Simulation summary

At the PET-OMAD-S (machine-learned potential) level, Al₂GaScN₄ [No. 6] (+1.8% shear strain between [001] and [010]) shows a ΔE vs. the undeformed cell of 0.831 meV atom⁻¹ and a shear stress τ of 1.265 GPa. According to MACE-MPA-0 (machine-learned potential), Mn₅Si₃ [No. 193] (+1% uniaxial strain along [11-20]) has a ΔE vs. the undeformed cell of 0.850 meV atom⁻¹ and a longitudinal stress in uniaxial tension (+) or compression (−) of 2.257 GPa. According to PET-OMAD-S (machine-learned potential), cubic strontium titanate [No. 221] (+1.6% uniaxial strain along [111], other dimensions held) has a ΔE vs. the undeformed cell of 2.923 meV atom⁻¹ and a longitudinal stress in uniaxial tension (+) or compression (−) of 4.912 GPa. According to SevenNet-0+D3(BJ) (machine-learned potential), Janus SnSSe [No. 156] (+1.2% biaxial strain in the (0001) plane) has a ΔE vs. the undeformed cell of 2.247 meV atom⁻¹ and a half-trace of the in-plane stress tensor (compression negative) of 1.270 GPa. At the PBEsol level, Ti₂LaKO₆ [No. 38] (+1% uniaxial strain along [100]) shows a ΔE vs. the undeformed cell of 0.948 meV atom⁻¹ and a longitudinal stress in uniaxial tension (+) or compression (−) of 2.620 GPa. According to PET-OMat-S (machine-learned potential), 24R-silicon carbide (-0.75% uniaxial strain along [11-20]) has a ΔE vs. the undeformed cell of 0.818 meV atom⁻¹ and a longitudinal stress in uniaxial tension (+) or compression (−) of -3.412 GPa. According to LDA, NbTaP₂ [No. 44] (-0.5% biaxial strain in the (010) plane) has a ΔE vs. the undeformed cell of 0.930 meV atom⁻¹ and a half-trace of the in-plane stress tensor (compression negative) of -1.807 GPa. At the PET-OMAD-S (machine-learned potential) level, SnTiS₄ [No. 74] (+1.5% biaxial strain in the (100) plane) shows a ΔE vs. the undeformed cell of 2.600 meV atom⁻¹ and a half-trace of the in-plane stress tensor (compression negative) of 1.290 GPa. According to PET-OMat-S (machine-learned potential), Zr2MoN3 [P-3m1] (-2.4% uniaxial strain along [0001], other dimensions held) has a ΔE vs. the undeformed cell of 8.544 meV atom⁻¹ and a longitudinal stress in uniaxial tension (+) or compression (−) of -10.50 GPa. At the PET-OMAD-S (machine-learned potential) level, Hf5CN4 [R-3m] (+3% biaxial strain in the (0001) plane) shows a ΔE vs. the undeformed cell of 27.76 meV atom⁻¹ and a half-trace of the in-plane stress tensor (compression negative) of 12.25 GPa. According to SevenNet-l3i5 (machine-learned potential), Zn₅MgO₆ [No. 8] (+0.8% biaxial strain in the (001) plane) has a ΔE vs. the undeformed cell of 0.806 meV atom⁻¹ and a half-trace of the in-plane stress tensor (compression negative) of 1.299 GPa. At the SevenNet-0 (machine-learned potential) level, SnSi₃O₈ [No. 65] (+3.38% shear strain between [010] and [001]) shows a ΔE vs. the undeformed cell of 3.405 meV atom⁻¹ and a shear stress τ of 3.537 GPa. At the MACE-MPA-0 (machine-learned potential) level, Ta₂LuYO₈ [No. 5] (+3% uniaxial strain along [010], other dimensions held) shows a ΔE vs. the undeformed cell of 7.407 meV atom⁻¹ and a longitudinal stress in uniaxial tension (+) or compression (−) of 6.008 GPa. At the PET-OMat-S (machine-learned potential) level, Mo₂WTaP₄ [No. 38] (+1% biaxial strain in the (001) plane) shows a ΔE vs. the undeformed cell of 4.186 meV atom⁻¹ and a half-trace of the in-plane stress tensor (compression negative) of 4.355 GPa. At the PBE level, ilmenite-type ZnTiO3 [R-3] (+1.6% uniaxial strain along [11-20]) shows a ΔE vs. the undeformed cell of 1.473 meV atom⁻¹ and a longitudinal stress in uniaxial tension (+) or compression (−) of 2.983 GPa. According to PBEsol, Pb3ZrTi2O9 [Pm] (+1.6% uniaxial strain along [001], other dimensions held) has a ΔE vs. the undeformed cell of 2.116 meV atom⁻¹ and a longitudinal stress in uniaxial tension (+) or compression (−) of 3.056 GPa. According to PET-OMAD-S (machine-learned potential), SiO₂ (silica) [No. 9] (-3% uniaxial strain along [100]) has a ΔE vs. the undeformed cell of 1.961 meV atom⁻¹ and a longitudinal stress in uniaxial tension (+) or compression (−) of -1.361 GPa. According to PBEsol, Ge₉Si [No. 160] (-1.5% biaxial strain in the (0001) plane, other dimensions held) has a ΔE vs. the undeformed cell of 6.363 meV atom⁻¹ and a half-trace of the in-plane stress tensor (compression negative) of -2.962 GPa. According to PET-MAD-S 1.6 (machine-learned potential), MgZnO2 [R3m] (+1% biaxial strain in the (10-10) plane) has a ΔE vs. the undeformed cell of 1.412 meV atom⁻¹ and a half-trace of the in-plane stress tensor (compression negative) of 1.938 GPa. At the PBEsol level, Ga₂InP₃ [No. 119] (+1.5% biaxial strain in the (110) plane) shows a ΔE vs. the undeformed cell of 3.434 meV atom⁻¹ and a half-trace of the in-plane stress tensor (compression negative) of 1.723 GPa. At the PBE level, B2AlP2As [P3m1] (+2.4% uniaxial strain along [0001]) shows a ΔE vs. the undeformed cell of 7.070 meV atom⁻¹ and a longitudinal stress in uniaxial tension (+) or compression (−) of 6.245 GPa. According to SevenNet-0 (machine-learned potential), Y₂SrSi₂ [No. 99] (-2% uniaxial strain along [001]) (remark: doubtful: it relaxed to a cell whose proportions differ from the given one's by over 8%) has a ΔE vs. the undeformed cell of 1.400 meV atom⁻¹ and a longitudinal stress in uniaxial tension (+) or compression (−) of -0.585 GPa. According to PET-OMat-S (machine-learned potential), PtAl₂ (platinum dialuminide) [No. 139] (-1% biaxial strain in the (001) plane) has a ΔE vs. the undeformed cell of 2.506 meV atom⁻¹ and a half-trace of the in-plane stress tensor (compression negative) of -2.658 GPa. At the r2SCAN level, K4ZnP2 [C2221] (+4.5% biaxial strain in the (001) plane) shows a ΔE vs. the undeformed cell of 14.74 meV atom⁻¹ and a half-trace of the in-plane stress tensor (compression negative) of 1.597 GPa. According to PBE, SnGeSe₂ [No. 166] (+0.5% biaxial strain in the (0001) plane) has a ΔE vs. the undeformed cell of 0.349 meV atom⁻¹ and a half-trace of the in-plane stress tensor (compression negative) of 0.437 GPa. At the MACE-MPA-0 (machine-learned potential) level, AlScN₂ [No. 166] (+1.2% biaxial strain in the (10-10) plane) shows a ΔE vs. the undeformed cell of 3.929 meV atom⁻¹ and a half-trace of the in-plane stress tensor (compression negative) of 5.139 GPa. At the PET-OMAD-S (machine-learned potential) level, stannite copper cadmium tin selenide (-0.8% biaxial strain in the (001) plane) shows a ΔE vs. the undeformed cell of 0.532 meV atom⁻¹ and a half-trace of the in-plane stress tensor (compression negative) of -0.437 GPa. At the MACE-MPA-0 (machine-learned potential) level, a two-dimensional (2D) nanosheet of BiSbTe₃ (+1.5% biaxial strain in its plane) shows a ΔE vs. the undeformed cell of 2.927 meV atom⁻¹ and an average in-plane stress (tensile positive) of 0.906 N/m. According to GFN1-xTB (tight binding), Pb₄SSeTe₂ [No. 12] (+1.5% uniaxial strain along [100]) has a ΔE vs. the undeformed cell of 0.964 meV atom⁻¹ and a longitudinal stress in uniaxial tension (+) or compression (−) of 0.781 GPa. According to LDA, CuPt-ordered InGaP2 [R3m] (-2% biaxial strain in the (0001) plane) has a ΔE vs. the undeformed cell of 9.157 meV atom⁻¹ and a half-trace of the in-plane stress tensor (compression negative) of -3.444 GPa. According to LAK, rock-salt lanthanum nitride [No. 225] (+3% shear strain between [110] and [001]) has a ΔE vs. the undeformed cell of 4.157 meV atom⁻¹ and a shear stress τ of 2.322 GPa. According to PET-MAD-S 1.6 (machine-learned potential), BiTlSeTe [No. 160] (-3% biaxial strain in the (0001) plane) has a ΔE vs. the undeformed cell of 8.548 meV atom⁻¹ and a half-trace of the in-plane stress tensor (compression negative) of -1.415 GPa.